An O atom (bonded to 1 In, 2 Ga and 1 Zn; 2.90 Å from the defect) at an O vacancy holding one H (charge +1; as H on metal; the missing O was bonded to 2 Ga and 1 Zn; nearest metals Ga at 1.8 Å, Zn at 1.8 Å, Ga at 2.9 Å, Zn at 3.8 Å and Ga at 3.9 Å) in amorphous InGaZnO4 was studied in r²SCAN (remark: such values missed their lab check; a learned potential made the glass), where its ¹⁷O QCC (C_Q) equals 3.25 MHz and its EFG tensor asymmetry equals 0.38.